Calculated properties

With r²SCAN, we obtain for orthorhombic Cu5MgSc6 (Cmmm, No. 65) a density of states within about 0.4 eV of the Fermi level of 0.752 states/eV per atom.
Calculations on tellurium replacing arsenic (Te_As) (next to 4 Ga) in trigonal AlAs2Ga3N2 (P3m1, No. 156) (Te doping level: 12.5%) with LDA yield a density of states within about 0.4 eV of the Fermi level of 0.145 states/eV per atom.
Calculations on gold replacing platinum (Au_Pt) (site 2 of 5) in tetragonal FePt12V3 (P4/mmm, No. 123) (Au doping level: 4.17%) with PBEsol+SOC yield a density of states within about 0.4 eV of the Fermi level of 1.098 states/eV per atom, a net spin moment of the cell of 15.22 μB, a largest spin moment on one atom of 3.214 μB and a largest orbital moment on one atom, in size of 0.086 μB.
Calculations on neutral xenon at an interstitial site (Xe_i) in hexagonal Cu2Hf3Zn3 (P-62m, No. 189) (24-site supercell) with r2SCAN+SOC yield a density of states within about 0.4 eV of the Fermi level of 0.547 states/eV per atom.
Calculations on triclinic B7W6Zr (P-1, No. 2) (short dopant–dopant distance) with r²SCAN yield a density of states within about 0.4 eV of the Fermi level of 0.345 states/eV per atom.
With r2SCAN+SOC, we obtain for zirconium replacing hafnium (Zr_Hf) (site 2 of 2) in rhombohedral AsHf2P (R3m, No. 160) (substitution level 1/26) a density of states within about 0.4 eV of the Fermi level of 0.179 states/eV per atom.
With r2SCAN+SOC, we obtain for monoclinic RhSc3Zn8 (Cm, No. 8) a density of states within about 0.4 eV of the Fermi level of 0.470 states/eV per atom.
With PBEsol, we obtain for B11 TiAg (P4/nmm) a density of states within about 0.4 eV of the Fermi level of 0.574 states/eV per atom.
Calculations on In substituting for Mo (3-fold site) in HfMoCN (P31m) (1 in 9) with HSE06 yield a density of states within about 0.4 eV of the Fermi level of 0.212 states/eV per atom.
Calculations on a neutral missing neptunium atom (v_Np) in tetragonal Ge3Np (P4/mmm, No. 123) (32-site supercell) with PBEsol yield a density of states within about 0.4 eV of the Fermi level of 1.347 states/eV per atom, a spin polarisation near the Fermi level of 10.94 %, a net spin moment of the cell of 3.934 μB and a largest spin moment on one atom of 3.065 μB.
With PBEsol, we obtain for tetragonal AgGe2Nb (P4/nmm, No. 129) a density of states within about 0.4 eV of the Fermi level of 0.308 states/eV per atom.
Calculations on orthorhombic Al6Co2Ni3Rh (Amm2, No. 38) with r2SCAN+rVV10 yield a density of states within about 0.4 eV of the Fermi level of 0.473 states/eV per atom.
With BEEF-vdW, we obtain for orthorhombic Ag4MgNi2Pd2 (Immm, No. 71) a density of states within about 0.4 eV of the Fermi level of 1.023 states/eV per atom and an energy of mixing from MgPd4Ag4 and MgNi4Ag4 in the I4/mmm structure of 18.73 meV/atom.
With r2SCAN+SOC, we obtain for a neutral Cu vacancy (5-fold site) in La2Cu2P3 (P-1) (28-atom cell) a density of states within about 0.4 eV of the Fermi level of 0.365 states/eV per atom.
Calculations on magnesium replacing indium (Mg_In) in tetragonal InIrRhTi (I-4m2, No. 119) (substitution level 1/8) with r2SCAN+SOC yield a density of states within about 0.4 eV of the Fermi level of 0.310 states/eV per atom.
With PBEsol, we obtain for neutral oxygen at an interstitial site (O_i) in tetragonal B2Co2La (I4/mmm, No. 139) (25-site supercell) a density of states within about 0.4 eV of the Fermi level of 0.391 states/eV per atom.
With r²SCAN, we obtain for tetragonal Ca5In (P4/mmm, No. 123) a density of states within about 0.4 eV of the Fermi level of 0.871 states/eV per atom.
Calculations on iron replacing platinum (Fe_Pt) in orthorhombic Ga2LaPdPt (Cmme, No. 67) (substitution level 1/6) with r²SCAN yield a density of states within about 0.4 eV of the Fermi level of 0.584 states/eV per atom, a spin polarisation near the Fermi level of -2.31 %, a net spin moment of the cell of 2.271 μB and a largest spin moment on one atom of 2.710 μB.
Calculations on monoclinic BiSiSn (Cm, No. 8) with r²SCAN (remark: doubtful) yield a density of states within about 0.4 eV of the Fermi level of 0.388 states/eV per atom.
With AM05, we obtain for Sr2Zn3Al (P-6m2) a density of states within about 0.4 eV of the Fermi level of 0.632 states/eV per atom.
With LDA, we obtain for lead replacing silver (Pb_Ag) in cubic AgPdY2 (Fm-3m, No. 225) (Pb doping level: 12.5%) a density of states within about 0.4 eV of the Fermi level of 0.712 states/eV per atom.
With r²SCAN, we obtain for neutral antisite molybdenum on the gallium sublattice (Mo_Ga) in tetragonal Ga2MoNi9 (P4/mmm, No. 123) (48-site supercell) a density of states within about 0.4 eV of the Fermi level of 0.711 states/eV per atom.
Calculations on Ga substituting for Sn (next to 1 Ge and 3 Sn) in Sn5Ge7 (P3) (1 in 15) with optB88-vdW yield a density of states within about 0.4 eV of the Fermi level of 0.141 states/eV per atom.
Calculations on a neutral Au-on-Ni antisite in Ni2AuAgSn4 (C2/m) (32-atom cell) with HISS yield a density of states within about 0.4 eV of the Fermi level of 0.285 states/eV per atom.
Calculations on hexagonal CGa2Mo2 (P6_3/mmc, No. 194) with PBEsol yield a density of states within about 0.4 eV of the Fermi level of 0.406 states/eV per atom, a shear modulus (Hill average) of 92.24 GPa, a Young's modulus (Hill average) of 234.2 GPa, an elastic constant C11 of 270.4 GPa, an elastic constant C12 of 77.35 GPa and an elastic constant C13 of 122.8 GPa.
Calculations on Sc2Ge2Te5 (R3m) with LDA yield a density of states within about 0.4 eV of the Fermi level of 0.206 states/eV per atom.
Calculations on In substituting for Au in PtPd2Au (C2/m) (1 in 9) with TM yield a density of states within about 0.4 eV of the Fermi level of 1.213 states/eV per atom.
Calculations on cobalt replacing platinum (Co_Pt) in orthorhombic La2Pd5Pt (Pbam, No. 55) (substitution level 1/4) with BEEF-vdW yield a density of states within about 0.4 eV of the Fermi level of 0.345 states/eV per atom, a spin polarisation near the Fermi level of -26.73 %, a net spin moment of the cell of 1.666 μB and a largest spin moment on one atom of 1.545 μB.
With r2SCAN+rVV10, we obtain for platinum replacing nickel (Pt_Ni) (site 1 of 2) in triclinic Ni2P3Zr2 (P-1, No. 2) (substitution level 1/8) a density of states within about 0.4 eV of the Fermi level of 0.421 states/eV per atom.
With HSE06, we obtain for a neutral Si vacancy in CoAlSi (F-43m) (24-atom cell) a density of states within about 0.4 eV of the Fermi level of 0.448 states/eV per atom.
Calculations on tetragonal V2N (divanadium nitride) (P4_2/mnm, No. 136) with mBEEF yield a density of states within about 0.4 eV of the Fermi level of 0.815 states/eV per atom.
With r²SCAN, we obtain for magnesium replacing zinc (Mg_Zn) in tetragonal Ba4In2Zn (I4/mmm, No. 139) (substitution level 1/4) a density of states within about 0.4 eV of the Fermi level of 0.899 states/eV per atom.